Calculated properties

- Cu1 Ni1 Zr2 (P2₁/m), (001) facet, 5.9 Å slab: r2SCAN+rVV10+SOC (remark: doubtful: it includes the strain energy of another functional's geometry) surface energy σ 2.35 J/m2
- Hf2TiIrO8, (010) film, about 10 Å thick ({110} on the underlying tetragonal axes): DFT (LDA) (remark: doubtful: the smearing may have much effect on the result) average DOS within approximately ±0.2 eV of the Fermi level 0.461 states/eV per atom, spin polarization around the Fermi energy -18.75 %, largest single-site spin moment (m_max) 0.241 μ_B
- As1 Mg1 Na1 O4 (I4̄), Mo(As) defect, 1 in every 5 substituted: MVS total spin magnetic moment of the cell 1.003 μ_B, largest single-site spin moment (m_max) 0.808 μ_B
- Cs2 O3 Sn2 (R3̄m), neutral V(Sn) defect, supercell size: 28 atoms, reference: pure elements: DFT (LDA) (remark: doubtful: it includes the strain energy of another functional's geometry) formation energy E_f 3.58 eV